Relaxed structures from a DFT study of these cases:
- a Ga vacancy with added H near the interface of pseudomorphic Al0.25Ga0.75N on GaN(0001)
- a Ga vacancy near the interface of pseudomorphic Al0.25Ga0.75N on GaN(0001)

They can include metastable forms and reference structures, such as a clean host or a free molecule. Learned potentials proposed many of the starting structures, and made any amorphous part.

A periodic cell (Al20Ga139HN160), relaxed in r2SCAN:
320
Lattice="12.7344 0 0 0 11.0283 0 0 0 25.7721" pbc="T T T"
N 0.002 1.839 0.713
N 3.185 1.837 0.668
N 6.369 1.839 0.712
N 9.552 1.837 0.667
N 1.592 4.593 0.714
N 4.779 4.593 0.712
N 7.959 4.593 0.71
N 11.145 4.593 0.712
N 0.001 7.351 0.667
N 3.185 7.353 0.713
N 6.369 7.35 0.664
N 9.552 7.353 0.71
N 1.595 10.107 0.714
N 4.775 10.107 0.713
N 7.962 10.107 0.712
N 11.142 10.107 0.712
Ga 1.598 0.921 1.338
Ga 4.772 0.921 1.338
Ga 7.965 0.921 1.337
Ga 11.139 0.921 1.337
Ga 0.001 3.675 1.349
Ga 3.185 3.669 1.338
Ga 6.369 3.675 1.348
Ga 9.551 3.669 1.336
Ga 1.588 6.435 1.338
Ga 4.783 6.435 1.337
Ga 7.955 6.435 1.336
Ga 11.148 6.435 1.336
Ga 0.001 9.183 1.338
Ga 3.185 9.189 1.35
Ga 6.369 9.182 1.337
Ga 9.552 9.188 1.348
N 1.594 0.919 3.294
N 4.774 0.919 3.293
N 7.961 0.919 3.292
N 11.141 0.919 3.293
N 0 3.675 3.3
N 3.184 3.673 3.293
N 6.368 3.675 3.3
N 9.551 3.673 3.292
N 1.59 6.433 3.293
N 4.778 6.433 3.292
N 7.957 6.433 3.292
N 11.145 6.433 3.292
N 0 9.187 3.293
N 3.184 9.189 3.301
N 6.368 9.187 3.292
N 9.551 9.189 3.3
Ga 0 1.836 3.931
Ga 3.184 1.837 3.935
Ga 6.368 1.836 3.93
Ga 9.551 1.837 3.934
Ga 1.593 4.595 3.931
Ga 4.775 4.595 3.931
Ga 7.96 4.595 3.93
Ga 11.142 4.595 3.93
Ga 0 7.351 3.934
Ga 3.184 7.35 3.931
Ga 6.368 7.351 3.934
Ga 9.551 7.35 3.93
Ga 1.591 10.109 3.931
Ga 4.777 10.108 3.931
Ga 7.959 10.108 3.93
Ga 11.144 10.108 3.931
N 0 1.837 5.886
N 3.183 1.837 5.888
N 6.367 1.837 5.885
N 9.551 1.837 5.887
N 1.592 4.595 5.886
N 4.775 4.595 5.886
N 7.959 4.595 5.885
N 11.142 4.595 5.885
N 0 7.352 5.888
N 3.183 7.351 5.886
N 6.367 7.352 5.887
N 9.55 7.351 5.885
N 1.591 10.109 5.886
N 4.776 10.109 5.886
N 7.958 10.108 5.886
N 11.143 10.109 5.886
Ga 1.591 0.918 6.524
Ga 4.775 0.918 6.524
Ga 7.958 0.918 6.523
Ga 11.142 0.918 6.524
Ga 0 3.675 6.523
Ga 3.183 3.676 6.523
Ga 6.367 3.675 6.523
Ga 9.55 3.676 6.523
Ga 1.592 6.432 6.524
Ga 4.775 6.432 6.524
Ga 7.959 6.432 6.523
Ga 11.142 6.432 6.523
Ga -0.001 9.19 6.524
Ga 3.183 9.19 6.524
Ga 6.367 9.19 6.524
Ga 9.55 9.19 6.523
N 1.59 0.918 8.478
N 4.774 0.919 8.478
N 7.957 0.919 8.476
N 11.141 0.918 8.478
N -0.001 3.675 8.479
N 3.182 3.676 8.477
N 6.366 3.676 8.479
N 9.55 3.676 8.476
N 1.59 6.433 8.477
N 4.774 6.433 8.478
N 7.958 6.433 8.476
N 11.141 6.433 8.476
N 3.182 9.19 8.48
N 6.366 9.19 8.478
N 9.549 9.19 8.479
N 12.733 9.19 8.478
Ga 3.182 1.838 9.114
Ga 6.366 1.837 9.116
Ga 9.549 1.838 9.114
Ga 12.733 1.837 9.117
Ga 1.592 4.595 9.116
Ga 4.773 4.595 9.114
Ga 7.96 4.596 9.115
Ga 11.141 4.596 9.114
Ga 3.182 7.351 9.116
Ga 6.367 7.352 9.115
Ga 9.55 7.35 9.115
Ga 12.733 7.352 9.114
Ga 1.589 10.109 9.117
Ga 4.775 10.11 9.116
Ga 7.957 10.111 9.115
Ga 11.142 10.11 9.117
N 3.182 1.838 11.066
N 6.366 1.836 11.071
N 9.549 1.838 11.066
N 12.732 1.835 11.072
N 1.593 4.596 11.071
N 4.771 4.596 11.068
N 7.961 4.597 11.069
N 11.14 4.596 11.067
N 9.549 7.35 11.069
N 3.181 7.35 11.071
N 6.367 7.352 11.069
N 12.733 7.353 11.066
N 1.587 10.11 11.073
N 4.774 10.111 11.071
N 7.954 10.113 11.07
N 11.143 10.111 11.072
Ga 1.591 0.92 11.712
Ga 4.772 0.921 11.711
Ga 7.959 0.923 11.714
Ga 11.138 0.92 11.713
Ga 3.182 3.674 11.711
Ga 6.366 3.678 11.699
Ga 9.551 3.676 11.711
Ga 12.732 3.676 11.701
Ga 1.587 6.434 11.711
Ga 4.773 6.433 11.707
Ga 7.96 6.432 11.712
Ga 11.142 6.433 11.711
Ga 3.181 9.19 11.7
Ga 6.365 9.192 11.707
Ga 9.547 9.19 11.699
Ga 12.731 9.188 11.714
N 0 3.675 13.647
N 6.362 3.679 13.64
N 3.18 9.19 13.648
N 9.543 9.193 13.641
N 1.62 0.936 13.671
N 4.742 0.937 13.67
N 7.987 0.942 13.674
N 11.109 0.938 13.671
N 3.182 3.64 13.671
N 9.555 3.643 13.664
N 11.173 6.447 13.664
N 1.559 6.451 13.67
N 4.803 6.451 13.666
N 7.928 6.45 13.674
N 6.364 9.158 13.667
N 12.729 9.154 13.674
Al 6.367 7.353 14.248
Al 3.181 1.837 14.275
Ga 6.365 1.845 14.292
Al 9.548 1.845 14.279
Ga 12.732 1.838 14.289
Ga 1.59 4.595 14.288
Ga 4.776 4.594 14.287
Ga 7.96 4.601 14.313
Ga 11.141 4.597 14.289
Ga 9.545 7.348 14.314
Ga 3.181 7.352 14.287
Al 12.728 7.35 14.279
Ga 1.587 10.108 14.289
Ga 4.772 10.111 14.286
Ga 7.958 10.113 14.289
Ga 11.133 10.108 14.291
N 6.315 7.385 16.148
N 3.18 1.834 16.169
N 9.563 1.831 16.174
N 0.006 1.877 16.245
N 6.348 1.854 16.247
N 7.925 4.395 16.201
N 1.565 4.575 16.245
N 4.802 4.572 16.244
N 11.183 4.577 16.245
N 0.022 7.349 16.172
N 3.191 7.384 16.244
N 9.707 7.487 16.202
N 1.623 10.089 16.245
N 4.742 10.083 16.243
N 7.987 10.103 16.246
N 11.116 10.11 16.246
H 7.15 6.906 16.503
Ga 7.963 0.935 16.849
Al 0.004 3.68 16.847
Ga 3.181 3.663 16.85
Al 3.182 9.185 16.845
Ga 12.731 9.18 16.847
Ga 1.597 0.92 16.85
Ga 4.758 0.912 16.852
Ga 11.146 0.936 16.858
Al 6.356 3.665 16.855
Ga 9.553 3.69 16.856
Ga 1.593 6.432 16.851
Ga 4.77 6.417 16.859
Ga 11.141 6.436 16.853
Ga 6.373 9.207 16.859
Al 9.548 9.208 16.858
N 0.004 3.676 18.739
N 6.361 3.668 18.745
N 3.183 9.188 18.737
N 9.553 9.201 18.747
N 1.626 0.937 18.808
N 4.739 0.935 18.809
N 7.993 0.94 18.808
N 11.116 0.94 18.812
N 3.184 3.636 18.808
N 9.561 3.633 18.811
N 1.563 6.45 18.808
N 11.187 6.449 18.81
N 4.804 6.45 18.807
N 0.001 9.152 18.806
N 6.364 9.159 18.807
N 7.93 6.451 18.968
Ga 0.004 1.847 19.415
Al 3.183 1.837 19.412
Ga 6.366 1.841 19.413
Al 9.553 1.837 19.411
Ga 1.589 4.591 19.413
Ga 4.783 4.59 19.414
Ga 7.957 4.592 19.381
Ga 11.151 4.593 19.413
Al 0.004 7.352 19.409
Ga 3.182 7.358 19.413
Al 6.359 7.358 19.4
Ga 9.554 7.356 19.38
Ga 1.597 10.105 19.41
Ga 4.766 10.107 19.414
Ga 7.966 10.108 19.414
Ga 11.141 10.108 19.414
N 3.185 1.837 21.301
N 9.554 1.834 21.301
N 0.006 7.352 21.299
N 6.361 7.356 21.305
N 0.004 1.876 21.372
N 6.367 1.871 21.371
N 1.562 4.575 21.371
N 4.808 4.575 21.372
N 7.929 4.565 21.371
N 11.18 4.575 21.372
N 3.185 7.389 21.371
N 9.562 7.393 21.371
N 1.627 10.089 21.369
N 4.742 10.089 21.371
N 7.993 10.091 21.372
N 11.115 10.092 21.372
Ga 1.6 0.921 21.974
Ga 4.769 0.921 21.975
Ga 7.967 0.923 21.974
Ga 11.14 0.923 21.974
Al 0.003 3.675 21.976
Ga 3.184 3.667 21.974
Al 6.368 3.672 21.97
Ga 9.554 3.666 21.97
Ga 1.587 6.435 21.974
Ga 4.78 6.433 21.974
Ga 7.958 6.434 21.95
Ga 11.154 6.437 21.97
Ga 0.003 9.182 21.973
Al 3.184 9.189 21.975
Ga 6.369 9.187 21.974
Al 9.555 9.192 21.97
N 1.629 0.938 23.931
N 4.742 0.937 23.931
N 7.996 0.938 23.93
N 11.11 0.938 23.931
N 3.185 3.634 23.931
N 9.553 3.634 23.929
N 0.003 3.675 23.868
N 6.369 3.674 23.865
N 1.559 6.452 23.931
N 4.811 6.451 23.93
N 7.927 6.452 23.919
N 11.18 6.452 23.929
N 0.002 9.149 23.93
N 6.369 9.149 23.93
N 3.185 9.189 23.868
N 9.553 9.189 23.865
Ga 0.002 1.841 24.533
Al 3.185 1.836 24.542
Ga 6.369 1.841 24.532
Al 9.553 1.837 24.541
Ga 1.59 4.592 24.533
Ga 4.781 4.591 24.532
Ga 7.957 4.594 24.527
Ga 11.148 4.592 24.531
Al 6.371 7.35 24.536
Al 0.002 7.351 24.541
Ga 3.185 7.356 24.533
Ga 9.551 7.354 24.527
Ga 1.597 10.106 24.533
Ga 4.772 10.106 24.533
Ga 7.965 10.106 24.531
Ga 11.141 10.105 24.532

A periodic cell (Al20Ga139HN160, charge +1, net moment 1 μB), relaxed in r2SCAN:
320
Lattice="12.7344 0 0 0 11.0283 0 0 0 25.7721" pbc="T T T"
N -0.001 1.84 0.714
N 3.183 1.838 0.669
N 6.366 1.841 0.714
N 9.55 1.839 0.669
N 1.589 4.595 0.714
N 4.776 4.595 0.714
N 7.957 4.595 0.714
N 11.143 4.595 0.714
N -0.001 7.353 0.669
N 3.183 7.355 0.714
N 6.367 7.353 0.669
N 9.55 7.355 0.714
N 1.593 10.109 0.714
N 4.773 10.109 0.714
N 7.96 10.109 0.713
N 11.14 10.109 0.713
Ga 1.597 0.922 1.335
Ga 4.77 0.922 1.335
Ga 7.964 0.923 1.335
Ga 11.138 0.922 1.335
Ga 0 3.676 1.347
Ga 3.184 3.671 1.335
Ga 6.367 3.677 1.347
Ga 9.551 3.671 1.335
Ga 1.587 6.437 1.335
Ga 4.78 6.437 1.335
Ga 7.954 6.437 1.335
Ga 11.148 6.437 1.335
Ga 0 9.185 1.335
Ga 3.184 9.191 1.347
Ga 6.367 9.185 1.335
Ga 9.551 9.191 1.347
N 1.592 0.921 3.293
N 4.771 0.921 3.293
N 7.959 0.921 3.292
N 11.139 0.921 3.293
N 3.182 3.675 3.293
N 6.365 3.677 3.3
N 9.549 3.675 3.293
N 12.732 3.677 3.3
N 1.588 6.435 3.293
N 4.775 6.435 3.292
N 7.955 6.435 3.293
N 11.143 6.435 3.293
N 3.182 9.191 3.3
N 6.365 9.189 3.292
N 9.549 9.191 3.3
N 12.732 9.189 3.293
Ga 3.18 1.839 3.934
Ga 6.364 1.838 3.93
Ga 9.548 1.839 3.933
Ga 12.731 1.838 3.93
Ga 1.59 4.596 3.93
Ga 4.771 4.596 3.93
Ga 7.957 4.596 3.93
Ga 11.139 4.596 3.93
Ga 3.18 7.352 3.93
Ga 6.364 7.353 3.933
Ga 9.548 7.352 3.93
Ga 12.732 7.353 3.933
Ga 1.588 10.111 3.93
Ga 4.773 10.111 3.93
Ga 7.955 10.111 3.93
Ga 11.14 10.111 3.93
N 0 1.838 5.885
N 3.183 1.838 5.886
N 6.366 1.838 5.884
N 9.551 1.838 5.886
N 1.592 4.596 5.884
N 4.774 4.596 5.884
N 7.959 4.596 5.884
N 11.142 4.596 5.884
N 0 7.353 5.886
N 3.183 7.353 5.884
N 6.367 7.353 5.886
N 9.55 7.353 5.884
N 1.591 10.11 5.885
N 4.775 10.11 5.884
N 7.958 10.11 5.884
N 11.143 10.11 5.884
Ga 1.592 0.919 6.526
Ga 4.776 0.919 6.525
Ga 7.959 0.919 6.524
Ga 11.144 0.919 6.525
Ga 0.001 3.676 6.524
Ga 3.184 3.676 6.524
Ga 6.368 3.676 6.524
Ga 9.552 3.677 6.524
Ga 1.593 6.433 6.525
Ga 4.776 6.433 6.524
Ga 7.96 6.433 6.524
Ga 11.143 6.434 6.524
Ga 0.001 9.191 6.525
Ga 3.184 9.191 6.525
Ga 6.368 9.191 6.524
Ga 9.552 9.191 6.524
N 1.59 0.919 8.477
N 4.774 0.92 8.475
N 7.957 0.92 8.474
N 11.142 0.92 8.475
N -0.001 3.676 8.477
N 3.181 3.676 8.475
N 6.365 3.676 8.476
N 9.549 3.677 8.474
N 1.591 6.433 8.475
N 4.773 6.434 8.474
N 7.958 6.434 8.474
N 11.142 6.434 8.475
N -0.001 9.191 8.476
N 3.182 9.191 8.478
N 6.365 9.192 8.475
N 9.55 9.192 8.477
Ga 3.181 1.839 9.118
Ga 6.364 1.837 9.118
Ga 9.548 1.839 9.116
Ga 12.732 1.837 9.12
Ga 1.59 4.596 9.12
Ga 4.771 4.596 9.116
Ga 7.957 4.596 9.116
Ga 11.14 4.596 9.116
Ga 3.18 7.352 9.119
Ga 6.364 7.353 9.115
Ga 9.548 7.352 9.117
Ga 12.732 7.353 9.117
Ga 1.588 10.11 9.121
Ga 4.773 10.111 9.119
Ga 7.955 10.112 9.117
Ga 11.142 10.111 9.119
N -0.001 1.835 11.071
N 3.183 1.838 11.066
N 6.366 1.835 11.068
N 9.55 1.838 11.063
N 1.593 4.597 11.07
N 4.77 4.596 11.065
N 7.96 4.596 11.066
N 11.141 4.596 11.065
N 0.001 7.353 11.064
N 3.182 7.35 11.069
N 6.366 7.353 11.061
N 9.551 7.351 11.066
N 1.589 10.11 11.072
N 4.776 10.111 11.069
N 7.956 10.114 11.065
N 11.145 10.112 11.069
Ga 1.594 0.919 11.716
Ga 4.774 0.919 11.717
Ga 7.96 0.922 11.716
Ga 11.14 0.921 11.716
Ga 0.001 3.676 11.704
Ga 3.184 3.674 11.716
Ga 6.365 3.676 11.699
Ga 9.553 3.675 11.71
Ga 1.591 6.435 11.717
Ga 4.777 6.433 11.711
Ga 7.958 6.435 11.708
Ga 11.146 6.433 11.71
Ga 0 9.188 11.717
Ga 3.185 9.189 11.707
Ga 6.369 9.19 11.712
Ga 9.55 9.193 11.7
N 0 3.675 13.646
N 6.362 3.679 13.637
N 3.185 9.188 13.65
N 9.546 9.195 13.638
N 1.621 0.935 13.671
N 4.743 0.936 13.671
N 7.988 0.943 13.672
N 11.109 0.938 13.671
N 3.181 3.639 13.67
N 9.554 3.643 13.66
N 4.806 6.447 13.66
N 11.174 6.448 13.66
N 1.561 6.451 13.671
N 7.931 6.451 13.664
N 6.371 9.158 13.661
N 12.731 9.154 13.673
Al 3.182 1.837 14.278
Ga 6.364 1.845 14.291
Al 9.548 1.845 14.277
Ga 12.733 1.838 14.29
Ga 1.591 4.595 14.29
Ga 4.774 4.596 14.29
Ga 7.957 4.608 14.281
Ga 11.142 4.596 14.286
Ga 3.189 7.349 14.295
Al 6.373 7.35 14.279
Ga 9.54 7.348 14.283
Al 12.73 7.351 14.277
Ga 1.592 10.106 14.293
Ga 4.78 10.105 14.295
Ga 7.957 10.112 14.29
Ga 11.136 10.109 14.291
N 6.249 7.422 16.128
N 3.178 1.837 16.171
N 9.555 1.838 16.172
N 0.003 1.875 16.245
N 6.354 1.869 16.247
N 7.925 4.389 16.184
N 1.558 4.576 16.245
N 4.792 4.574 16.246
N 11.182 4.573 16.243
N 0.006 7.35 16.172
N 3.177 7.382 16.248
N 9.714 7.487 16.184
N 1.622 10.088 16.247
N 4.742 10.096 16.248
N 7.987 10.108 16.246
N 11.116 10.106 16.247
Al 0.005 3.674 16.848
Al 3.186 9.185 16.846
Ga 1.597 0.918 16.851
Ga 4.76 0.918 16.854
Ga 7.959 0.935 16.851
Ga 11.143 0.931 16.855
Ga 3.176 3.667 16.852
Al 6.332 3.67 16.86
Ga 9.571 3.676 16.862
Ga 1.589 6.432 16.854
Ga 4.795 6.428 16.858
Ga 11.156 6.418 16.861
Ga 6.381 9.178 16.857
Al 9.541 9.226 16.86
Ga 12.732 9.182 16.85
H 7.939 6.446 17.842
N 6.357 3.677 18.746
N 12.733 3.676 18.74
N 3.181 9.189 18.739
N 9.546 9.2 18.746
N 1.623 0.938 18.809
N 4.737 0.94 18.811
N 7.989 0.944 18.81
N 11.11 0.941 18.81
N 3.179 3.638 18.81
N 9.555 3.639 18.813
N 4.802 6.45 18.815
N 11.178 6.449 18.812
N 1.556 6.45 18.81
N 6.365 9.16 18.815
N 12.731 9.152 18.808
N 7.926 6.453 18.867
Ga 0.001 1.846 19.415
Al 3.18 1.839 19.413
Ga 6.362 1.842 19.415
Al 9.551 1.837 19.413
Ga 1.584 4.591 19.415
Ga 4.773 4.593 19.42
Ga 7.951 4.568 19.413
Ga 11.151 4.591 19.421
Al 0.002 7.353 19.412
Ga 3.178 7.359 19.413
Al 6.341 7.368 19.415
Ga 9.571 7.373 19.413
Ga 1.596 10.106 19.411
Ga 4.764 10.109 19.413
Ga 7.959 10.113 19.419
Ga 11.139 10.111 19.415
N 3.181 1.839 21.303
N 9.549 1.839 21.303
N 6.366 7.353 21.302
N 12.733 7.353 21.302
N -0.001 1.877 21.373
N 6.365 1.877 21.373
N 1.557 4.577 21.374
N 4.805 4.577 21.377
N 7.924 4.577 21.369
N 11.174 4.577 21.376
N 3.182 7.391 21.372
N 9.549 7.392 21.368
N 1.623 10.091 21.371
N 4.74 10.091 21.372
N 7.99 10.093 21.376
N 11.109 10.092 21.372
Ga 1.597 0.923 21.973
Ga 4.766 0.923 21.974
Ga 7.964 0.925 21.975
Ga 11.135 0.924 21.974
Al -0.001 3.676 21.977
Ga 3.181 3.668 21.975
Al 6.365 3.677 21.975
Ga 9.549 3.669 21.975
Ga 1.584 6.437 21.974
Ga 4.779 6.438 21.974
Ga 7.952 6.438 21.975
Ga 11.148 6.438 21.974
Ga -0.001 9.184 21.973
Al 3.182 9.191 21.974
Ga 6.365 9.185 21.974
Al 9.549 9.192 21.975
N 1.625 0.94 23.932
N 4.739 0.94 23.933
N 7.992 0.941 23.933
N 11.106 0.94 23.933
N 3.181 3.636 23.934
N 9.549 3.637 23.932
N 6.366 3.677 23.869
N 12.733 3.677 23.871
N 1.555 6.454 23.933
N 4.808 6.454 23.933
N 7.923 6.454 23.931
N 11.175 6.455 23.932
N 3.182 9.191 23.869
N 6.365 9.151 23.932
N 9.549 9.191 23.869
N 12.732 9.151 23.932
Al 3.182 1.838 24.54
Ga 6.365 1.843 24.53
Al 9.549 1.839 24.54
Ga 12.733 1.842 24.53
Ga 1.586 4.594 24.531
Ga 4.777 4.594 24.53
Ga 7.954 4.594 24.531
Ga 11.144 4.594 24.53
Ga 3.181 7.357 24.53
Al 6.365 7.353 24.54
Ga 9.549 7.357 24.53
Al 12.733 7.353 24.539
Ga 1.593 10.108 24.53
Ga 4.769 10.108 24.53
Ga 7.961 10.108 24.53
Ga 11.137 10.108 24.53

A periodic cell (Al20Ga139HN160, charge +1, net moment 1 μB), relaxed in r2SCAN:
320
Lattice="12.7344 0 0 0 11.0283 0 0 0 25.7721" pbc="T T T"
N 0 1.839 0.716
N 3.183 1.837 0.671
N 6.367 1.839 0.717
N 9.55 1.838 0.671
N 1.59 4.594 0.716
N 4.777 4.594 0.717
N 7.957 4.594 0.716
N 11.144 4.594 0.716
N 0 7.352 0.671
N 3.183 7.354 0.717
N 6.367 7.351 0.67
N 9.55 7.353 0.715
N 1.593 10.108 0.716
N 4.774 10.108 0.717
N 7.96 10.108 0.717
N 11.141 10.108 0.716
Ga 1.597 0.921 1.343
Ga 4.769 0.922 1.344
Ga 7.964 0.922 1.344
Ga 11.137 0.921 1.343
Ga 3.183 3.669 1.343
Ga 9.55 3.67 1.344
Ga 1.586 6.436 1.343
Ga 4.78 6.436 1.343
Ga 7.953 6.436 1.344
Ga 11.147 6.436 1.343
Ga 0 9.184 1.343
Ga 6.367 9.183 1.343
Ga 0 3.675 1.355
Ga 6.367 3.676 1.355
Ga 3.183 9.19 1.355
Ga 9.551 9.19 1.355
N 1.593 0.92 3.296
N 4.773 0.919 3.297
N 7.96 0.919 3.297
N 11.14 0.919 3.296
N 0 3.676 3.304
N 3.184 3.674 3.297
N 6.367 3.676 3.304
N 9.55 3.674 3.297
N 1.59 6.434 3.297
N 4.777 6.434 3.297
N 7.957 6.434 3.297
N 11.144 6.434 3.297
N 0 9.188 3.296
N 3.183 9.19 3.304
N 6.367 9.188 3.297
N 9.55 9.19 3.304
Ga 0 1.837 3.933
Ga 3.183 1.838 3.937
Ga 6.367 1.837 3.933
Ga 9.551 1.838 3.936
Ga 1.593 4.595 3.933
Ga 4.774 4.595 3.934
Ga 7.96 4.595 3.934
Ga 11.142 4.595 3.933
Ga 0 7.352 3.936
Ga 3.184 7.351 3.933
Ga 6.367 7.352 3.937
Ga 9.551 7.351 3.934
Ga 1.591 10.109 3.933
Ga 4.776 10.109 3.934
Ga 7.958 10.109 3.934
Ga 11.143 10.109 3.933
N 0.001 1.837 5.888
N 3.184 1.838 5.89
N 6.367 1.838 5.889
N 9.551 1.838 5.89
N 1.593 4.595 5.888
N 4.775 4.595 5.889
N 7.959 4.595 5.889
N 11.143 4.595 5.889
N 0 7.352 5.89
N 3.184 7.352 5.889
N 6.368 7.352 5.891
N 9.551 7.352 5.889
N 1.592 10.109 5.888
N 4.776 10.109 5.889
N 7.959 10.109 5.889
N 11.143 10.109 5.888
Ga 1.592 0.918 6.522
Ga 4.775 0.918 6.522
Ga 7.959 0.919 6.521
Ga 11.143 0.919 6.521
Ga 0.001 3.675 6.521
Ga 3.183 3.676 6.522
Ga 6.367 3.676 6.522
Ga 9.551 3.676 6.521
Ga 1.593 6.432 6.521
Ga 4.775 6.433 6.523
Ga 7.959 6.433 6.523
Ga 11.143 6.433 6.521
Ga 0.001 9.191 6.521
Ga 3.184 9.19 6.522
Ga 6.367 9.19 6.523
Ga 9.551 9.19 6.522
N 1.592 0.918 8.478
N 4.775 0.918 8.478
N 7.959 0.919 8.477
N 11.144 0.919 8.477
N 0.002 3.675 8.479
N 3.184 3.676 8.478
N 6.367 3.676 8.482
N 9.551 3.676 8.479
N 1.593 6.432 8.478
N 4.776 6.433 8.48
N 7.959 6.433 8.481
N 11.143 6.433 8.479
N 0.001 9.191 8.477
N 3.183 9.19 8.481
N 6.367 9.19 8.48
N 9.551 9.19 8.482
Ga 0.001 1.836 9.11
Ga 3.183 1.838 9.108
Ga 6.367 1.835 9.109
Ga 9.552 1.836 9.106
Ga 1.594 4.595 9.11
Ga 4.773 4.595 9.109
Ga 7.961 4.595 9.109
Ga 11.144 4.595 9.106
Ga 0.002 7.353 9.106
Ga 3.183 7.351 9.11
Ga 6.367 7.352 9.109
Ga 9.552 7.351 9.109
Ga 1.591 10.11 9.111
Ga 4.775 10.11 9.11
Ga 7.958 10.111 9.108
Ga 11.146 10.111 9.108
N 0.001 1.835 11.07
N 3.184 1.838 11.065
N 6.367 1.834 11.069
N 9.552 1.836 11.063
N 1.595 4.596 11.07
N 4.771 4.596 11.068
N 7.962 4.596 11.073
N 11.144 4.595 11.065
N 0.003 7.353 11.062
N 3.184 7.35 11.07
N 6.368 7.352 11.071
N 9.553 7.35 11.072
N 1.59 10.11 11.07
N 4.777 10.111 11.07
N 7.956 10.113 11.068
N 11.147 10.112 11.068
Ga 1.594 0.919 11.703
Ga 4.772 0.92 11.702
Ga 7.96 0.922 11.702
Ga 11.143 0.92 11.701
Ga 0.003 3.675 11.691
Ga 3.183 3.673 11.703
Ga 6.363 3.674 11.683
Ga 9.557 3.671 11.692
Ga 1.591 6.433 11.702
Ga 4.773 6.432 11.699
Ga 7.96 6.434 11.691
Ga 11.151 6.431 11.692
Ga 0.001 9.189 11.702
Ga 3.183 9.19 11.692
Ga 6.366 9.193 11.699
Ga 9.552 9.196 11.682
N 0.002 3.675 13.643
N 6.362 3.676 13.635
N 3.183 9.19 13.644
N 9.549 9.197 13.634
N 1.623 0.936 13.667
N 4.743 0.937 13.667
N 7.989 0.94 13.669
N 11.112 0.938 13.666
N 3.184 3.64 13.668
N 9.558 3.64 13.657
N 11.18 6.446 13.656
N 1.562 6.45 13.667
N 4.806 6.45 13.666
N 7.93 6.451 13.68
N 6.367 9.157 13.666
N 12.733 9.154 13.668
Ga 7.962 4.593 14.238
Al 6.362 7.356 14.237
Ga 9.557 7.353 14.235
Ga 0.002 1.838 14.277
Al 3.182 1.837 14.267
Ga 6.364 1.837 14.275
Al 9.552 1.838 14.263
Ga 1.593 4.595 14.278
Ga 4.773 4.594 14.276
Ga 11.148 4.593 14.272
Al 0.002 7.352 14.262
Ga 3.181 7.353 14.276
Ga 1.591 10.109 14.28
Ga 4.771 10.111 14.276
Ga 7.959 10.113 14.276
Ga 11.144 10.112 14.274
N 6.317 7.382 16.149
N 3.181 1.836 16.165
N 9.555 1.831 16.165
N 0.006 1.875 16.238
N 6.357 1.86 16.238
N 7.929 4.338 16.167
N 1.562 4.578 16.239
N 4.798 4.577 16.241
N 11.184 4.572 16.238
N 0.012 7.353 16.163
N 3.187 7.387 16.238
N 9.765 7.51 16.162
N 1.624 10.09 16.24
N 4.743 10.085 16.238
N 7.986 10.099 16.241
N 11.122 10.104 16.237
H 7.149 6.902 16.5
Ga 1.598 0.919 16.847
Ga 4.754 0.913 16.847
Ga 7.961 0.932 16.849
Al 0.013 3.671 16.843
Ga 3.173 3.663 16.848
Ga 1.595 6.432 16.847
Ga 0.005 9.184 16.847
Al 3.18 9.188 16.842
Ga 11.152 0.931 16.85
Al 6.309 3.644 16.866
Ga 9.598 3.653 16.867
Ga 4.755 6.42 16.859
Ga 11.191 6.407 16.865
Ga 6.366 9.215 16.859
Al 9.553 9.257 16.864
N 0 3.676 18.734
N 6.357 3.672 18.742
N 3.181 9.189 18.733
N 9.548 9.2 18.74
N 1.624 0.938 18.802
N 4.738 0.938 18.802
N 7.99 0.939 18.804
N 11.112 0.938 18.803
N 3.182 3.638 18.804
N 9.559 3.632 18.808
N 1.559 6.45 18.802
N 11.184 6.447 18.807
N 4.799 6.451 18.804
N 6.362 9.16 18.804
N 12.733 9.151 18.802
N 7.926 6.448 19.035
Ga 0.004 1.845 19.417
Al 3.18 1.838 19.413
Ga 6.361 1.833 19.421
Al 9.554 1.828 19.417
Ga 7.954 4.543 19.419
Ga 1.585 4.591 19.416
Ga 4.772 4.592 19.425
Ga 11.156 4.587 19.427
Al 0.009 7.354 19.415
Ga 3.172 7.362 19.418
Al 6.315 7.381 19.429
Ga 9.591 7.38 19.415
Ga 1.596 10.108 19.414
Ga 4.757 10.112 19.418
Ga 7.96 10.11 19.425
Ga 11.147 10.112 19.42
N 3.183 1.838 21.299
N 9.551 1.836 21.3
N 0.001 7.352 21.299
N 6.36 7.356 21.309
N 0 1.876 21.369
N 6.365 1.874 21.37
N 1.558 4.576 21.369
N 4.806 4.576 21.373
N 7.926 4.568 21.375
N 11.176 4.575 21.374
N 3.182 7.39 21.369
N 9.556 7.392 21.372
N 1.624 10.089 21.367
N 4.74 10.09 21.369
N 7.99 10.091 21.372
N 11.11 10.091 21.369
Ga 1.598 0.922 21.98
Ga 4.764 0.923 21.983
Ga 7.965 0.925 21.984
Ga 11.138 0.923 21.982
Al 0.002 3.674 21.983
Ga 3.179 3.666 21.982
Al 6.361 3.671 21.984
Ga 9.556 3.663 21.986
Ga 1.584 6.435 21.982
Ga 4.773 6.433 21.988
Ga 7.952 6.435 21.979
Ga 11.155 6.435 21.985
Ga 0.001 9.182 21.981
Al 3.181 9.19 21.981
Ga 6.365 9.191 21.988
Al 9.551 9.196 21.983
N 1.626 0.938 23.931
N 4.74 0.938 23.932
N 7.993 0.939 23.933
N 11.107 0.938 23.932
N 3.183 3.635 23.932
N 9.55 3.635 23.933
N 0 3.675 23.87
N 6.366 3.675 23.87
N 1.556 6.452 23.932
N 4.809 6.452 23.934
N 7.924 6.452 23.928
N 11.177 6.453 23.933
N -0.001 9.149 23.931
N 3.183 9.19 23.869
N 6.366 9.15 23.934
N 9.55 9.19 23.869
Ga 0 1.842 24.54
Al 3.182 1.837 24.548
Ga 6.366 1.841 24.541
Al 9.551 1.837 24.549
Ga 1.587 4.592 24.541
Ga 4.778 4.591 24.542
Ga 7.954 4.592 24.541
Ga 11.147 4.592 24.541
Al 0 7.352 24.549
Ga 3.182 7.357 24.541
Al 6.367 7.351 24.548
Ga 9.55 7.356 24.54
Ga 1.595 10.107 24.54
Ga 4.769 10.107 24.541
Ga 7.963 10.107 24.542
Ga 11.139 10.106 24.54
